GGA-PBEsol gives CSi5 (No. 164) a N(E) within ~0.4 eV of E_F of 0.138 states/eV per atom.
rev-vdW-DF2 predicts that VSn3Se8 (No. 164) ((0001) biaxial strain, ε_∥ = -2.25%, ε_⊥ = 0) has a N(E) within ~0.4 eV of E_F of 0.330 states/eV per atom, a spin polarisation in the vicinity of the Fermi level of 55.74 %, a maximum atom-resolved spin moment of 1.373 μ_B, a strain energy of 10.52 meV/atom and a mean in-plane stress (negative in compression) of -3.140 GPa.
r²SCAN gives CrNi2Al (No. 123) a N(E) within ~0.4 eV of E_F of 0.669 states/eV per atom, a spin polarisation in the vicinity of the Fermi level of 10.23 %, a maximum atom-resolved spin moment of 3.251 μ_B and an energy relative to the Fm-3m ordering of 60.97 meV/atom.
GGA-PBEsol predicts that Ni2AuCuIn8 (No. 89) (applied [001]–[110] shear of +0.75%) has a N(E) within ~0.4 eV of E_F of 0.421 states/eV per atom, a strain energy of 0.059 meV/atom and a τ_shear of 0.121 GPa.